Computed values

## CdTe(110) with a TiAl₃ overlayer
r2SCAN with HSE06 band edges results
remark: this method failed its lab check
Schottky barrier Φn: -0.29 eV
Schottky barrier Φp: 1.54 eV

## crystalline ZrC deposited on a-HfSiO₄, with 4.5 O/nm² at the interface
r2SCAN meta-GGA results
remark: a learned potential made the glass
vacuum WF of the gate electrode with the dielectric removed: 4.463 eV

## largely disordered BaMg on amorphous Al2O3 with 2 O/nm² between them
r2SCAN meta-GGA results
remark: a learned potential made the glass; this method failed its lab check
WF_eff: 2.774 eV

## hexagonal LaCu₂(101̄1) on top of tetragonal Pd₄Se(100)
r2SCAN+rVV10 results
work per unit area to separate the interface into two free surfaces: 3.65 J m-2
shortest nearest-neighbor distance across the interface: 2.44 angstrom
V_CPD: -1.69 eV